Simulation summary

1. K3B6O10Br (R3m): r2SCAN shifted to the HSE06 gap threshold energy for direct absorption of 1 per micrometer 6.72 eV, computed absorption onset relative to the band gap 0.07 eV, threshold energy for direct absorption of 10 per micrometer 7.61 eV, direct optical absorption coefficient α at λ = 589 nm 0.00 per μm, photovoltaic efficiency limit of a 0.5 μm film from direct optical transitions 0.0 %
2. CH3NH3F (R3m): r2SCAN+rVV10 shifted to the HSE06 gap threshold energy for direct absorption of 1 per micrometer 8.46 eV, computed absorption onset relative to the band gap 0.43 eV, threshold energy for direct absorption of 10 per micrometer 9.07 eV, direct optical absorption coefficient α at λ = 589 nm 0.00 per μm, photovoltaic efficiency limit of a 0.5 μm film from direct optical transitions 0.0 %
3. Na4Er3BiS8 (R-3m): r2SCAN shifted to the HSE06 gap (remark: 4f levels left out) threshold energy for direct absorption of 1 per micrometer 3.68 eV, computed absorption onset relative to the band gap 0.48 eV, threshold energy for direct absorption of 10 per micrometer 3.95 eV, direct optical absorption coefficient α at λ = 589 nm 0.00 per μm, photovoltaic efficiency limit of a 0.5 μm film from direct optical transitions 0.6 %
4. SrPbGa4O8 (Imm2): r2SCAN shifted to the HSE06 gap threshold energy for direct absorption of 1 per micrometer 4.78 eV, computed absorption onset relative to the band gap 0.00 eV, threshold energy for direct absorption of 10 per micrometer 4.94 eV, direct optical absorption coefficient α at λ = 589 nm 0.00 per μm, photovoltaic efficiency limit of a 0.5 μm film from direct optical transitions 0.0 %